Calculated properties

| Compound | Space group | System | Theory | Remark | Result |
|---|---|---|---|---|---|
| orthorhombic Ni2Si | #62 | freestanding NW (wire axis ∥ [001], D = 0.76 nm), periodic Ni20Si10 cell of 30 atoms, current parallel to the wire, at 300 K | RPBE on rescaled r²SCAN geometries | not checked against measurements | G_ball 2.33 G₀; ballistic conductance normalised to cross-sectional area 0.381 ×10¹⁵ S/m²; bulk-normalized ballistic conductance per area 0.647; conductivity relative to bulk at the same constant relaxation time 0.284; ratio of majority-spin to total ballistic conductance 53 % |
| cubic ZnS | - | N_{S}, net magnetization 1 μB (q = 0), 0 μB (q = -1) | HISS | - | generalised configuration coordinate offset ΔQ between the 0 and -1 charge states 7.33 amu^½ Å; ΔR_max between charge states 0 and -1 0.80 angstrom |
| gaseous As(NHMe)3 | - | name: tris(methylamino)arsine | ωB97X-D3(BJ) | - | shortest distance from the central arsenic atom to a ligand nitrogen atom 1.837 angstrom; maximum As–N distance (central atom to ligand) 1.853 angstrom; smallest angle between two As–N bonds at the same As atom 91 degrees; largest N–As–N bond angle 106 degrees |
| amorphous In-Zn mixed oxide with a molar In-to-Zn ratio of 1:3 | - | 81 O atoms, quenched structure 7, no defects | LAK on r²SCAN geometries | such values missed their lab check; a learned potential made the glass | average magnitude of the ¹⁷O quadrupole coupling constant C_Q over all O atoms 2.42 MHz; average absolute nuclear quadrupole coupling constant (C_Q) of ¹⁷O for the 7 sites with 3-fold metal coordination 3.56 MHz; average absolute nuclear quadrupole coupling constant (C_Q) of ¹⁷O for the 72 sites with 4-fold metal coordination 2.33 MHz |
| amorphous In-Ga mixed oxide with a molar In-to-Ga ratio of 2:1 | - | O atom (bonded to 3 In and 1 Ga at 1.90 to 2.30 Å), quenched structure 5, no defects | LAK on r²SCAN geometries | such values missed their lab check; a learned potential made the glass | nuclear quadrupole coupling constant C_Q of ¹⁷O 3.14 MHz |
| thermal ALD of Ir on Ir(211) from Ir(EtCp)(chd), then N2H4 | - | doses: 10 Pa for 2 s then 100 Pa for 10 s, with 5 s purges, chd: 1,3-cyclohexadiene | a mean-field microkinetic model on RPBE//rev-vdW-DF2 (worse than guessing on published processes) | this model missed its lab check; every site acts as a step edge in the model; the precursor already loosens a ligand as it lands; the model has no sink for the precursor's carbon, so any that stays limits growth; unlimited, CVD-like growth from an endless supply of gas | net Ir loading per cycle at T = 200 °C 12 atoms/nm² |
| wurtzite AlN | #186 | Ru_{Al}, charge -1, spin 1, about C3v symmetry, nucleus: Al with 4 N at 1.86 to 1.93 Å, 3.21 Å from the atom with the most spin, mean of 3 alike | HSE06 | the ground state is unsure; the isotropic part lacks core polarization | ²⁷Al principal hyperfine constant Aii (smallest in magnitude) 4.18 MHz; intermediate-magnitude principal value of the ²⁷Al hyperfine tensor 4.37 MHz; aluminum-27 A-tensor principal value with the largest magnitude 5.86 MHz |
| diamond cubic Si | Fd-3m | Te on Si's site next to interstitial O, net spin 0 μB at charge +2 and 1 μB at charge +1 | HISS | such values missed their lab check | structural relaxation energy of the q = +2 state from the atomic positions of the q = +1 state 0.04 eV; HR factor, q = +2, starting at the q = +1 geometry 1.4; energy of the effective phonon mode at charge +2, 1D configuration coordinate for the +2/+1 transition 28 meV; structural relaxation energy of the q = +1 state from the atomic positions of the q = +2 state 0.03 eV; HR factor, q = +1, starting at the q = +2 geometry 1.3; energy of the effective phonon mode at charge +1, 1D configuration coordinate for the +2/+1 transition 25 meV |